Computed values

| Crystal | Symmetry | System | Functional | Remark | Result | measured |
|---|---|---|---|---|---|---|
| CdZrNi₂ | P4/mmm, #123 | - | SevenNet-l3i5 (machine-learned potential) | - | volume 16.1 Å³/atom | - |
| Zr₃ScAg₄Ga₄ | C2/m, #12 | - | GGA-PBEsol | - | volume 17.8 Å³/atom | - |
| La₆Sb₃Se₂S | C2/m, #12 | [010] axis strained uniaxially by +3% | DFT-LDA | - | density of states within about 0.4 eV of the Fermi energy 0.498 states/eV per atom | - |
| Mg₆La₄CuAg | Fmm2, #42 | - | PBEsol+D3(BJ) | - | density of states within about 0.4 eV of the Fermi energy 0.872 states/eV per atom | - |
| SbGa₃P₂As₂ | P3m1, #156 | pressurized to 4 GPa | HSE | without LO-TO splitting | highest-frequency Γ mode without LO–TO splitting 385 1/cm | - |
| In₇PAs₄Sb₂ | R3m, #160 | - | r2SCAN0+SOC | doubtful: the k-mesh, or the interpolation on it, may be too coarse | theoretical min. direct gap 0.400 eV | - |
| ordered In₀.₂₅Ga₀.₅Al₀.₂₅P₀.₇₅Sb₀.₂₅ | Cm, #8 | - | PET-OMAD-S (machine-learned potential) | - | volume 23.4 Å³/atom | - |
| ordered Ga₀.₇₅Al₀.₂₅P₀.₂₅As₀.₇₅ | Pmm2, #25 | (001) biaxial strain, ε = +1% | r²SCAN | - | maximum first-shell bond length around aluminum 2.458 Å; (001) out-of-plane strain -0.891 % | - |
| ScGaAlN₃ | Imm2, #44 | (001) biaxial strain, ε = -1% | r²SCAN | - | volume 9.6 Å³/atom | - |
| CuAgHgSiTe₄ | I4̄, #82 | - | r2SCAN+rVV10 | doubtful: it includes the strain energy of another functional's geometry | enthalpy of formation -0.11 eV per atom | - |
| LaCoSi3 | Fmm2 | - | HSE | - | density of states within about 0.4 eV of the Fermi energy 0.267 states/eV per atom; highest Γ-point phonon frequency of the simulation cell 373.5 1/cm | - |
| ordered Cd₀.₄Zn₀.₆O | R3m, #160 | - | DFT-LDA | - | theoretical band gap Eg 0.00 eV | Cd0.4Zn0.6O (alloy, wurtzite, P63mc): optical gap 2.95 eV (direct, electrodeposited polycrystalline film, optical transmission) |